Computed values

crystal  system  method  remark  switching barrier [meV per formula unit]  energy of the reversed state relative to the start, with the dopants left in place [meV per formula unit]
w-AlN:(Mg,O) with Mg substituting 2.08% of cations and O substituting 2.08% of anions  stress-free, one quasi-random Al47MgN47O cell, uniform polarization reversal through the layered hexagonal structure  PBEsol  not checked against measurements  183.2  0.0